Simulation summary

gaseous CoCp(C2H4)2⁺, doublet, cation of: (cyclopentadienyl)bis(ethylene)cobalt; ωB97X-D3(BJ); smallest cobalt–carbon internuclear separation (central atom to ligand) 2.076 Å; longest Co–C distance from the central atom to a ligand 2.241 Å; C2H4-Co-C2H4 angle 100 degrees; smallest C2H4-Co-Cp angle 128 degrees; largest C2H4-Co-Cp angle 129 degrees
adsorbate-free Mo (110) facet, surface Mo atom (bonded to H and 10 Mo, and to C and Ru of the adsorbate; 0.1 Å above the adsorbate-free surface's top heavy atom) beside intact adsorbed (2,4-dimethylpentadienyl)(ethylcyclopentadienyl)ruthenium, adsorption density 0.89 nm⁻²; PBEsol ΔSCF on r2SCAN+rVV10 geometries (remark: its lab check passed, but had no case like this; partly dissociated, with a bond stretched by over 18%); E_B(Mo 3d5/2) (E_F = 0, calibrated to one experimental line) 227.74 eV; Mo 3d5/2 core-level shift with respect to the substrate line -0.16 eV
hydroxylated m-HfO2(001) at a bridging OH coverage of 7.6 nm⁻², surface Hf atom (bonded to 6 O, and to Cl of the adsorbate; 1.1 Å below the adsorbate-free surface's top heavy atom) beside the adsorbed product of the step O-H* + HfCl4 → O-HfCl3* + HCl, adsorption density 0.95 nm⁻²; r2SCAN ΔSCF on r2SCAN+rVV10 geometries (remark: its lab check passed, but had no case like this; the product may have lower forms; less sure for a transition metal in a compound); Hf 4f7/2 core-level shift with respect to the substrate line -0.03 eV; ΔBE_initial(Hf 4f7/2) vs. substrate peak -0.16 eV; core-hole screening contribution to the Hf 4f7/2 BE shift relative to the substrate signal 0.13 eV
Sr single atom on pristine 2D hexagonal bilayer SiO2, free-standing, adsorbed state, 84-atom supercell of the sheet; r2SCAN+rVV10; E_HOMO vs. vacuum level on the side with the atom -2.89 eV; LUMO energy referenced to vacuum at the atom-bearing face -2.35 eV
Si3N4 (amorphous), reaction Si-N + H2 → Si-H + H-N of one molecule with one Si-N bond, for one 1.74 Å Si–N linkage taken as typical, its target Si having 4 bonds to N and its leaving N bridging 3 Si at 93° and 145° to the linkage, with the molecule at the site before reaction; r2SCAN+rVV10 (remark: a learned potential made the glass); Bader charge on the attacked Si atom 3.04 e; QTAIM charge of the leaving N atom -2.30 e; Bader charge of the molecule's attacking hydrogen -0.09 e; atoms-in-molecules (AIM) net charge of the transferred hydrogen 0.04 e
low-density amorphous InGaZnO4 (5.53 g/cm³), 96 O atoms, defect-free, melt-quenched sample 8; HSE06 on r2SCAN geometries (remark: such values missed their lab check; a learned potential made the glass); mean absolute ¹⁷O NQCC (C_Q) over all O nuclei 4.16 MHz; mean abs(C_Q) of ¹⁷O (57 sites, O–metal CN = 3) 5.15 MHz; mean abs(C_Q) of ¹⁷O (39 sites, O–metal CN = 4) 2.72 MHz
amorphous In-Ga-Zn oxide (In:Ga:Zn = 2:2:1), In atom (neighbours O at 2.15, 2.18, 2.18, 2.18 and 2.31 Å; H at 1.89 Å; nearest metal Ga at 3.02 Å; 1.89 Å from the defect) at interstitial H (charge -1; as H on metal; nearest metals In at 1.9 Å, In at 1.9 Å, Zn at 3.0 Å, Ga at 3.3 Å and In at 3.4 Å); HSE06 on r2SCAN geometries (remark: such values missed their lab check, which had only other elements; a learned potential made the glass; usually not the lowest form at this charge); ¹¹⁵In C_Q 107 MHz; electric-field-gradient (EFG) asymmetry η 0.29
fivefold site on the (100) surface of ScF3, reaction Sc* + F* + HBr(g) → ScBr* + HF(g) at a top Sc atom (originally bonded to 5 F), periodic surface cell, 1.62 nm² in area; rev-vdW-DF2//r2SCAN+rVV10 (remark: not checked against measurements); ligand-uptake reaction energy 0.08 eV
5-layer stack of WS2 in AbA BcB CaC AcA CbC stacking, sites labeled bottom to top, uppercase for anions and lowercase for cations; rev-vdW-DF2 with spin-orbit coupling (remark: not checked against measurements); V_2 − V_1 (mean electrostatic potential at each layer's atoms, layers numbered from the bottom) -51.7 mV; V_3 − V_2 (mean electrostatic potential at each layer's atoms, layers numbered from the bottom) -60.9 mV; V_4 − V_3 (mean electrostatic potential at each layer's atoms, layers numbered from the bottom) -0.8 mV; V_5 − V_4 (mean electrostatic potential at each layer's atoms, layers numbered from the bottom) -67.8 mV
FSG dielectric (SiOF) with [F] = 7 at.% (Si36F8O68), one H2O molecule, one cell's bottleneck, 8 Si/8 O ring, center 1.72 Å from nearest undisplaced glass atom, min. contact H–F 1.91 Å; r2SCAN on r2SCAN+rVV10 geometries (remark: not checked against measurements; the glass is a bond-switching model); gas permeation barrier, taken as the maximum insertion energy along the easiest path through the glass with respect to the free gas 0.30 eV; E_TS − E_min for diffusion (TS: highest point of the easiest path through the glass, min: lowest-energy site) 0.67 eV
single Fe atom on freestanding 1H-WS2 monolayer with two adjacent S vacancies in the top S layer, adatom arriving from the upper side, at its relaxed position, 79-atom periodic layer; HSE06+rVV10 on r2SCAN+rVV10 geometries; E_HOMO vs. vacuum level on the side with the atom -5.45 eV; LUMO energy referenced to vacuum at the atom-bearing face -4.25 eV
gallium zinc oxide (amorphous, 2 Ga per 1 Zn), O atom (neighbours Ga at 1.90 Å (which has 4 O), Ga at 1.93 Å (5 O), Zn at 2.05 Å (6 O), Zn at 2.12 Å (4 O)), defect-free, melt-quenched sample 1; r²SCAN (remark: not checked against measurements; a learned potential made the glass); initial-state oxygen 1s core-electron binding energy minus its mean value in the film without defects -0.15 eV
gas-phase reaction Si(iBu)Cl3 → SiHCl3 + Me2C=CH2; transition-state theory on PBE0-D3(BJ) (remark: not checked against measurements); log10 of the high-pressure-limit rate constant in s⁻¹ at 200 °C -18.0; log10 of the high-pressure-limit rate constant in s⁻¹ at 300 °C -12.6; log10 of the high-pressure-limit rate constant in s⁻¹ at 400 °C -8.8
P42/nmc-phase Hf0.5Zr0.5O2 whose cation sites are 6.25% Sm and whose O sites are 1.56% vacant, the vacancies compensating the dopant, zero stress, one Hf15Zr15Sm2O63 special quasirandom structure (SQS); r²SCAN (remark: the same calculation in r2SCAN+rVV10 missed its lab check; the tetragonal cell is distorted, and is tetragonal only on average); tr(ε^S)/3 (static, relative) 38.2; lowest principal clamped static permittivity ε^S 21.8; intermediate principal clamped static permittivity ε^S 42.9; maximum principal value of the clamped static dielectric tensor (constant strain) 50.1
tetragonal LuPd2Si2 in I4/mmm, #139; HSE (remark: not checked against measurements); combined area of the spin-up and spin-down Fermi surfaces 27.4 Å⁻²; ⟨v_F⟩ 8.16 ×10⁵ m/s; g(E_F), electronic density of states per atom at the Fermi level 0.354 states/(eV atom)
interstitial oxygen in amorphous indium gallium oxide (In:Ga = 2:1), at a site where it rests at charge 0 as a peroxide ion, with O bonded to In at 2.26 Å, In at 2.35 Å, and O bonded to Ga at 1.93 Å, In at 2.21 Å, In at 2.40 Å, Fermi level at the conduction band minimum, against ½O2; DD-PBE0 (remark: a learned potential made the glass; not checked against measurements, and a related check on crystals missed; one site in one model; includes a lasting rearrangement of the glass); defect formation energy E^f[X^q] for q = -2 -1.85 eV
silicon, carbon–nitrogen complex (C_Si–N_i), charge 0, spin 1/2, about C1 symmetry, nucleus: Si with 4 Si at 2.36 to 2.44 Å, 5.74 Å from the atom with the most spin; r2SCAN on HSE06 geometries; site spin magnetisation (Voronoi-cell integration) 0.048 electrons
tetragonal STO in I4/mcm, #140, aluminum-for-titanium substitution (Al_Ti), charge +1, spin 1, about C1 symmetry, nucleus: Ti with 6 O at 1.84 to 2.14 Å, 2.14 Å from the atom with the most spin, mean of 2 alike; HSE (remark: some of the distortion may be the host's own); ⁴⁷Ti hyperfine matrix eigenvalue with the smallest absolute value 1.12 MHz; principal titanium-47 hyperfine parameter of intermediate magnitude 1.34 MHz; ⁴⁷Ti principal hyperfine coupling constant (largest in magnitude) 1.38 MHz; core spin-polarisation contribution to the ⁴⁷Ti Fermi contact term -0.45 MHz
gaseous Ir(C5Me5)(CO)2⁻, doublet, anion of: dicarbonyl(pentamethylcyclopentadienyl)iridium; ωB97X-D3(BJ) (remark: the ion is at best metastable); Hirshfeld atomic charge of Ir 0.03 e; Hirshfeld charge on the pentamethylcyclopentadienyl ligand -0.46 e; lowest CO ligand charge (Hirshfeld) -0.30 e; highest Hirshfeld charge on any carbonyl ligand -0.27 e; net Hirshfeld spin population at the Ir site 0.29; Hirshfeld spin population on the pentamethylcyclopentadienyl ligand 0.26
elementary step BH2F* + * → BH2* + F* on Rh(211); optB88-vdW//rev-vdW-DF2 (remark: the same calculation in rev-vdW-DF2 missed its lab check; only an estimate, as no saddle converged); activation barrier relative to the adsorbed reactant 2.02 eV; transition-state level on the energy profile, with the gas-phase reactant as zero 0.09 eV
gaseous TeH(tBu), name: (tert-butyl)hydridotellurium; binary-encounter-Bethe (BEB) theory on Hartree-Fock orbitals with an ωB97M-V threshold (remark: not checked against measurements); peak electron-impact total ionization cross section (TICS) 16.2 Å²; peak position of the electron-impact ionization cross section 66 eV
Ni diffusion along the Σ9 (114)[1-10] symmetric tilt grain boundary in bcc W; GGA-PBEsol (remark: the same calculation in r2SCAN missed its lab check; may depend on the cell's width); Q ∥ [22-1] (incl. any defect formation) 4.37 eV; activation energy difference relative to bulk diffusion, along the easiest direction -2.87 eV; minimum Q_gb plus segregation energy, relative to lattice diffusion -4.49 eV
a parallel bilayer of SnS2 on ZrS2 in AbC CaB stacking, sites lettered from the bottom, anions in capitals, strained to a common lattice; rev-vdW-DF2 (remark: not checked against measurements); ΔV (top vacuum − bottom vacuum) 127.1 mV
one Si atom replacing C in the vicinity of the SiO2/4H-SiC(11-20) interface, 4H-SiC side of interface 2, depth 2.0 Å, site with 4 Si neighbors; HSE (remark: one site in one model; this method missed its lab check); isotropic Si-29 hyperfine coupling constant of the atom with the largest spin density, charge state +1 60.6 MHz